Computed values

GW (G0W0 from PBE) run on GaAlNP (Cm) finished: calculated band gap Eg = 0.95 eV
CHGNet 0.3.0 (machine-learned potential) run on CuPt (P4/mmm), at 1.5 GPa finished: volume per atom = 13.8 Å3/atom
PBEsol run on rocksalt yttrium nitride, -4.5% uniaxial strain along [110] finished: crystallographic density Dx = 6.133 g cm⁻³, average nearest-neighbor distance ⟨dNN⟩ = 2.389 Å, d_min(N–first shell) = 2.389 Å, largest N–ligand distance in the first coordination shell = 2.446 Å, average strain perpendicular to the loading direction = 0.940 % [experimental value: unstrained YN (cubic, Fm-3m): density 5.9 g/cm³ (theoretical (fully dense) density)]
r2SCAN+rVV10 run on GeBiSbS4, freestanding sheet, +2% biaxial strain in its plane (remark: doubtful) finished: conduction band minimum below the vacuum level = 5.24 eV
PBE run on Fe2Co2PtNi (P4mm), +2.4% biaxial strain in the (001) plane, other dimensions held finished: calculated band gap Eg = 0.00 eV
PBEsol run on NbNiCo2 (P4/mmm) (remark: without LO-TO splitting) finished: ω_max(Γ) = 270 cm⁻¹
LDA run on Ge2InGaTe5 (P3m1), +2.25% biaxial strain in the (0001) plane (remark: doubtful) finished: DOS near EF (about ±0.2 eV) = 0.335 states/eV per atom
PBE run on LaY2NbO7 (Cmcm) finished: heat of formation = -3.38 eV atom⁻¹